Simulation summary

Within DFT-r2SCAN, YZrZn2 (P4/mmm) is found to have a V/N of 20.3 Å³/atom.

NbWMo4 (Cmm2) was studied in DFT-PBEsol, where its Debye characteristic temperature from elastic data equals 424.3 K.

Within MS-PBEl, DyCu2Si2 (I4/mmm) is found to have a magnetization M of 0.94 Bohr magnetons per atom.

The (10-11) surface of hexagonal FeGe (4.8 Å thick) was studied in DFT-PBEsol, where its work function φ equals 4.79 eV.